r2SCAN+rVV10 predicts that the (001) surface of SrYCuTe3 (space group Cmcm) has a γ_surf of 0.58 J m⁻².
r2SCAN-L predicts that a F interstitial defect in ordered Hf0.25Ti0.75N (space group #221) has an Eb of one added F atom of -0.40 eV, a ΔV on adding one F atom of 14.5 Å^3 and a change in total magnetic moment of the cell on adding one F atom of 0.00 Bohr magnetons.